* the reaction Ni(CH2CHCH2)(CH2CHCH)* → Ni(CH2CHCH2)* + CH2CHCH* on Ni/Si-terminated NiSi(010) (axes b < a < c): rev-vdW-DF2 Ni-C distance in the transition state (breaking bond) 2.31 Å, magnitude of the transition state's imaginary frequency (rigid slab) 68 cm-1, net Bader charge on the adsorbate in the transition state -1.41 e, zero-point correction to the forward barrier -0.02 eV